Computed values

| Formula | System | Theory | Remark | Result |
|---|---|---|---|---|
| bare Mo(110) | Mo(C6H6)2 adsorbed on a full inhibitor layer of acetylacetone (enol) (bound by Hacac → C5H7O2* + ½ H2; 3.3 per nm²), 1.54 nm² cell | r²SCAN+rVV10 | - | shortest distance from the molecule's H to an inhibitor's H 2.11 Å; height of the precursor's Mo above the undisturbed layer's top heavy atom 3.5 Å; net Bader charge of the adsorbed molecule 0.06 e |
| Ru(0001) (clean surface) | (2,4-dimethylpentadienyl)(ethylcyclopentadienyl)ruthenium adsorbed on a full inhibitor layer of 3-hexyne (bound by hexyne → C6H9* + ½ H2; 3.2 per nm²), slab cell with a surface area of 1.57 nm² | r²SCAN+rVV10 | - | shortest distance from the molecule's H to an inhibitor's H 2.08 Å; height of the precursor's Ru above the undisturbed layer's top heavy atom 2.9 Å; net Bader charge of the adsorbed molecule 0.01 e |
| bare TiN(100) surface | bis(tert-butylimido)bis(dimethylamido)molybdenum adsorbed on a full inhibitor layer of pyridine (bound by pyridine → C5H4N* + ½ H2; 4.5 per nm²), less one molecule per cell,, slab cell with a surface area of 1.78 nm² | r²SCAN+rVV10 | - | shortest distance from the molecule's H to an inhibitor's H 2.21 Å; height of the precursor's Mo above the undisturbed layer's top heavy atom 3.4 Å; net Bader charge of the adsorbed molecule 0.01 e |
| amorphous SiO$_{2}$ surface with an OH density of 4.1 nm⁻² | tetrakis(tert-butoxo)hafnium adsorbed on a full inhibitor layer of (dimethylamino)trimethylsilane (bound by SiMe3(NMe2) + H* → SiC3H9* + C2H7N; 2.8 per nm²), slab cell with a surface area of 1.45 nm² | r²SCAN+rVV10 | one patch of a glass that a learned potential made; the slab has a lower form | shortest distance from the molecule's H to an inhibitor's H 2.26 Å; height of the precursor's Hf above the undisturbed layer's top heavy atom 3.2 Å; net Bader charge of the adsorbed molecule 0.00 e |
| Cu native-oxide surrogate, Cu$_{2}$O(100) with 5.6 bridging OH per square nanometer | tricarbonyl(trimethylenemethane)ruthenium adsorbed on a full inhibitor layer of butylphosphonic acid (bound by BuPO3H2 + OH* → PC4H10O3* + H2O; 5.6 per nm²), slab cell with a surface area of 1.43 nm² | r²SCAN+rVV10 | - | shortest distance from the molecule's H to an inhibitor's H 2.29 Å; height of the precursor's Ru above the undisturbed layer's top heavy atom 3.8 Å; net Bader charge of the adsorbed molecule -0.01 e |
| W(110) (clean surface) | tetrakis(dimethylamido)hafnium adsorbed on a full inhibitor layer of methanethiol (bound by MeSH → CH3S* + ½ H2; 8.1 per nm²), less one molecule per cell,, slab cell with a surface area of 1.48 nm² | r²SCAN+rVV10 | the reference layer relaxed to a lower form | shortest distance from the molecule's H to an inhibitor's H 2.00 Å; height of the precursor's Hf above the undisturbed layer's top heavy atom 3.7 Å; net Bader charge of the adsorbed molecule 0.00 e |
| amorphous HfO$_{2}$ surface with an OH density of 6.7 nm⁻² | dimethylbis(methylcyclopentadienyl)hafnium adsorbed on a full inhibitor layer of acetic acid (bound by AcOH + OH* → C2H3O2* + H2O; 6.7 per nm²), less one molecule per cell,, slab cell with a surface area of 1.19 nm² | r²SCAN+rVV10 | one patch of a glass that a learned potential made | shortest distance from the molecule's H to an inhibitor's H 2.01 Å; height of the precursor's Hf above the undisturbed layer's top heavy atom 2.2 Å; net Bader charge of the adsorbed molecule 0.01 e |